{"formula": "SrPt2CuGa", "sg": "I-4m2", "xc": "r2SCAN", "unscreened plasma energy of free electrons [eV]": 4.39, "least unscreened plasma energy over polarisations [eV]": 3.55, "lowest plasmon [eV]": 12.75, "plasmonic quality −ε1/ε2 at 633 nm": 0.01, "sunlight absorbed by an opaque piece [%]": 42, "daylight through a 10 nm film [%]": 29}
{"formula": "Tb₃Se₄", "sg": "No. 220", "xc": "r2SCAN", "unscreened plasma energy of free electrons [eV]": 2.55, "lowest plasmon [eV]": 17.93, "sunlight absorbed by an opaque piece [%]": 70, "daylight through a 10 nm film [%]": 73, "mean interband ε2 from 800 to 2500 nm": 5.8}
{"formula": "Ba₂Rh₃", "sg": "No. 64", "xc": "r2SCAN", "unscreened plasma energy of free electrons [eV]": 2.95, "least unscreened plasma energy over polarisations [eV]": 0.96, "lowest plasmon [eV]": 9.35, "sunlight absorbed by an opaque piece [%]": 43, "daylight through a 10 nm film [%]": 29, "width of hyperbolic range [eV]": 0.00}
{"formula": "Sr₂Pd₃PtAs₄", "sg": "No. 115", "xc": "r2SCAN", "unscreened plasma energy of free electrons [eV]": 4.09, "least unscreened plasma energy over polarisations [eV]": 1.79, "lowest plasmon [eV]": 14.71, "plasmonic quality −ε1/ε2 at 633 nm": 0.69, "sunlight absorbed by an opaque piece [%]": 40, "daylight through a 10 nm film [%]": 49}
{"formula": "Pd₈Sn₂S", "sg": "No. 71", "xc": "r2SCAN", "unscreened plasma energy of free electrons [eV]": 4.05, "least unscreened plasma energy over polarisations [eV]": 2.28, "plasmonic quality −ε1/ε2 at 633 nm": 0.21, "sunlight absorbed by an opaque piece [%]": 41, "daylight through a 10 nm film [%]": 25, "width of hyperbolic range [eV]": 0.00}
{"formula": "LaRhGeO", "sg": "No. 129", "xc": "r2SCAN", "unscreened plasma energy of free electrons [eV]": 2.63, "least unscreened plasma energy over polarisations [eV]": 1.00, "lowest plasmon [eV]": 0.72, "width of clear window above plasmon [eV]": 0.11, "sunlight absorbed by an opaque piece [%]": 58, "daylight through a 10 nm film [%]": 29}
{"formula": "YSc₂Ru", "sg": "No. 123", "xc": "r2SCAN", "unscreened plasma energy of free electrons [eV]": 3.29, "least unscreened plasma energy over polarisations [eV]": 3.00, "lowest plasmon [eV]": 13.11, "sunlight absorbed by an opaque piece [%]": 45, "daylight through a 10 nm film [%]": 30, "width of hyperbolic range [eV]": 0.00}
{"formula": "Th₂AlH₄", "sg": "No. 140", "xc": "r2SCAN", "unscreened plasma energy of free electrons [eV]": 3.37, "least unscreened plasma energy over polarisations [eV]": 2.96, "lowest plasmon [eV]": 15.68, "plasmonic quality −ε1/ε2 at 633 nm": 0.21, "sunlight absorbed by an opaque piece [%]": 43, "daylight through a 10 nm film [%]": 25}
{"formula": "BaRhSn", "sg": "No. 12", "xc": "r2SCAN", "unscreened plasma energy of free electrons [eV]": 2.32, "least unscreened plasma energy over polarisations [eV]": 1.38, "lowest plasmon [eV]": 10.62, "sunlight absorbed by an opaque piece [%]": 50, "daylight through a 10 nm film [%]": 34, "width of hyperbolic range [eV]": 0.00}
{"formula": "Ca3Pd2In3Ge", "sg": "P-62m", "xc": "r2SCAN", "unscreened plasma energy of free electrons [eV]": 3.59, "least unscreened plasma energy over polarisations [eV]": 3.51, "lowest plasmon [eV]": 11.54, "sunlight absorbed by an opaque piece [%]": 40, "daylight through a 10 nm film [%]": 20, "width of hyperbolic range [eV]": 0.00}
{"formula": "TiCoNi₂", "sg": "No. 123", "xc": "r2SCAN", "unscreened plasma energy of free electrons [eV]": 3.21, "least unscreened plasma energy over polarisations [eV]": 3.03, "lowest plasmon [eV]": 11.22, "sunlight absorbed by an opaque piece [%]": 37, "daylight through a 10 nm film [%]": 8, "width of hyperbolic range [eV]": 0.00}
{"formula": "Ti₂Ta₃Al₃", "sg": "No. 47", "xc": "r2SCAN", "unscreened plasma energy of free electrons [eV]": 3.49, "least unscreened plasma energy over polarisations [eV]": 3.32, "lowest plasmon [eV]": 18.47, "plasmonic quality −ε1/ε2 at 633 nm": 0.12, "sunlight absorbed by an opaque piece [%]": 40, "daylight through a 10 nm film [%]": 23}
{"formula": "Pt₂Bi", "sg": "No. 12", "xc": "r2SCAN", "unscreened plasma energy of free electrons [eV]": 4.92, "least unscreened plasma energy over polarisations [eV]": 4.22, "lowest plasmon [eV]": 11.69, "plasmonic quality −ε1/ε2 at 633 nm": 0.36, "sunlight absorbed by an opaque piece [%]": 35, "daylight through a 10 nm film [%]": 22}
{"formula": "ScCuAs₂", "sg": "No. 129", "xc": "r2SCAN", "unscreened plasma energy of free electrons [eV]": 5.15, "least unscreened plasma energy over polarisations [eV]": 1.61, "lowest plasmon [eV]": 17.71, "sunlight absorbed by an opaque piece [%]": 43, "daylight through a 10 nm film [%]": 25, "width of hyperbolic range [eV]": 0.55}
{"formula": "TaMoIr₆", "sg": "No. 187", "xc": "r2SCAN", "unscreened plasma energy of free electrons [eV]": 4.90, "least unscreened plasma energy over polarisations [eV]": 4.72, "sunlight absorbed by an opaque piece [%]": 40, "daylight through a 10 nm film [%]": 10, "width of hyperbolic range [eV]": 0.00, "mean interband ε2 from 800 to 2500 nm": 34}
{"formula": "Mn2VGa", "sg": "P4/mmm", "xc": "r2SCAN", "unscreened plasma energy of free electrons [eV]": 3.77, "least unscreened plasma energy over polarisations [eV]": 3.53, "lowest plasmon [eV]": 15.87, "sunlight absorbed by an opaque piece [%]": 48, "daylight through a 10 nm film [%]": 23, "width of hyperbolic range [eV]": 0.00}
{"formula": "NbPd₂Pt₂", "sg": "No. 12", "xc": "r2SCAN", "unscreened plasma energy of free electrons [eV]": 3.75, "least unscreened plasma energy over polarisations [eV]": 3.54, "sunlight absorbed by an opaque piece [%]": 38, "daylight through a 10 nm film [%]": 11, "width of hyperbolic range [eV]": 0.00, "mean interband ε2 from 800 to 2500 nm": 48}
{"formula": "CaTa₂Ir₂", "sg": "No. 139", "xc": "r2SCAN", "unscreened plasma energy of free electrons [eV]": 3.60, "lowest plasmon [eV]": 15.28, "sunlight absorbed by an opaque piece [%]": 51, "daylight through a 10 nm film [%]": 35, "width of hyperbolic range [eV]": 0.00, "mean interband ε2 from 800 to 2500 nm": 28}
{"formula": "TiNi₁₅Sn₄", "sg": "No. 123", "xc": "r2SCAN", "unscreened plasma energy of free electrons [eV]": 1.95, "least unscreened plasma energy over polarisations [eV]": 1.55, "lowest plasmon [eV]": 16.20, "plasmonic quality −ε1/ε2 at 633 nm": 0.51, "sunlight absorbed by an opaque piece [%]": 35, "daylight through a 10 nm film [%]": 23}
{"formula": "Ba₂Ga₃Bi₂", "sg": "No. 12", "xc": "r2SCAN+rVV10", "unscreened plasma energy of free electrons [eV]": 3.48, "least unscreened plasma energy over polarisations [eV]": 1.78, "lowest plasmon [eV]": 10.79, "sunlight absorbed by an opaque piece [%]": 51, "daylight through a 10 nm film [%]": 26, "width of hyperbolic range [eV]": 0.20}
{"formula": "FeIr₅Al₄", "sg": "No. 123", "xc": "r2SCAN", "unscreened plasma energy of free electrons [eV]": 3.82, "least unscreened plasma energy over polarisations [eV]": 2.87, "sunlight absorbed by an opaque piece [%]": 48, "daylight through a 10 nm film [%]": 27, "width of hyperbolic range [eV]": 0.00, "mean interband ε2 from 800 to 2500 nm": 27}
{"formula": "MgIrGe", "sg": "No. 189", "xc": "r2SCAN", "unscreened plasma energy of free electrons [eV]": 4.65, "least unscreened plasma energy over polarisations [eV]": 3.62, "lowest plasmon [eV]": 3.60, "width of clear window above plasmon [eV]": 0.00, "sunlight absorbed by an opaque piece [%]": 44, "daylight through a 10 nm film [%]": 26}
{"formula": "La₂Os₂Ge₂C", "sg": "No. 12", "xc": "r2SCAN", "unscreened plasma energy of free electrons [eV]": 2.48, "least unscreened plasma energy over polarisations [eV]": 1.97, "lowest plasmon [eV]": 14.92, "sunlight absorbed by an opaque piece [%]": 54, "daylight through a 10 nm film [%]": 29, "width of hyperbolic range [eV]": 0.00}
{"formula": "Y₄Ru₃Zn", "sg": "No. 123", "xc": "r2SCAN", "unscreened plasma energy of free electrons [eV]": 4.34, "least unscreened plasma energy over polarisations [eV]": 3.94, "lowest plasmon [eV]": 11.49, "plasmonic quality −ε1/ε2 at 633 nm": 0.14, "sunlight absorbed by an opaque piece [%]": 41, "daylight through a 10 nm film [%]": 30}
{"formula": "CrSiSe₂F", "sg": "No. 123", "xc": "r2SCAN", "unscreened plasma energy of free electrons [eV]": 4.08, "least unscreened plasma energy over polarisations [eV]": 2.66, "lowest plasmon [eV]": 16.50, "plasmonic quality −ε1/ε2 at 633 nm": 0.29, "sunlight absorbed by an opaque piece [%]": 48, "daylight through a 10 nm film [%]": 65}
{"formula": "Pt₁₂Si₅", "sg": "No. 87", "xc": "r2SCAN", "unscreened plasma energy of free electrons [eV]": 3.26, "plasmonic quality −ε1/ε2 at 633 nm": 0.01, "sunlight absorbed by an opaque piece [%]": 44, "daylight through a 10 nm film [%]": 23, "mean interband ε2 from 800 to 2500 nm": 34}
{"formula": "YbPtGe2", "sg": "Immm", "xc": "r2SCAN", "unscreened plasma energy of free electrons [eV]": 2.84, "least unscreened plasma energy over polarisations [eV]": 2.12, "lowest plasmon [eV]": 16.21, "sunlight absorbed by an opaque piece [%]": 47, "daylight through a 10 nm film [%]": 29, "width of hyperbolic range [eV]": 0.00}
{"formula": "Mg3Ir8B6", "sg": "Fmmm", "xc": "r2SCAN", "unscreened plasma energy of free electrons [eV]": 3.24, "least unscreened plasma energy over polarisations [eV]": 2.88, "lowest plasmon [eV]": 23.70, "sunlight absorbed by an opaque piece [%]": 49, "daylight through a 10 nm film [%]": 27, "width of hyperbolic range [eV]": 0.00}
{"formula": "La3Pt4In2Ge2", "sg": "P-3m1", "xc": "r2SCAN", "unscreened plasma energy of free electrons [eV]": 3.28, "least unscreened plasma energy over polarisations [eV]": 1.15, "lowest plasmon [eV]": 13.27, "plasmonic quality −ε1/ε2 at 633 nm": 0.31, "sunlight absorbed by an opaque piece [%]": 42, "daylight through a 10 nm film [%]": 35}
{"formula": "Y₃Ir₄P₄", "sg": "No. 71", "xc": "r2SCAN", "unscreened plasma energy of free electrons [eV]": 2.63, "least unscreened plasma energy over polarisations [eV]": 1.73, "lowest plasmon [eV]": 19.72, "sunlight absorbed by an opaque piece [%]": 55, "daylight through a 10 nm film [%]": 31, "width of hyperbolic range [eV]": 0.00}
{"formula": "Ca₄Pd₃Zn", "sg": "No. 140", "xc": "r2SCAN", "unscreened plasma energy of free electrons [eV]": 2.86, "lowest plasmon [eV]": 7.27, "plasmonic quality −ε1/ε2 at 633 nm": 0.80, "sunlight absorbed by an opaque piece [%]": 37, "daylight through a 10 nm film [%]": 42, "width of hyperbolic range [eV]": 0.00}
{"formula": "Ti6Ir7Ga16", "sg": "Fm-3m", "xc": "r2SCAN", "unscreened plasma energy of free electrons [eV]": 2.33, "plasmonic quality −ε1/ε2 at 633 nm": 0.10, "sunlight absorbed by an opaque piece [%]": 43, "daylight through a 10 nm film [%]": 21, "mean interband ε2 from 800 to 2500 nm": 32}